First-principles data

[HSE06] monoclinic hafnia, Ta substitutional on Hf complexed with an interstitial H atom, charge +1, spin 1/2, about C1 symmetry, nucleus: Hf with 7 O at 2.04 to 2.24 Å, 3.41 Å from the atom with the most spin (remark: this charge is never the stable one): net spin on the atom (in its Voronoi cell) = 0.004 electrons, net d spin on the atom (in its PAW sphere) = 0.003 electrons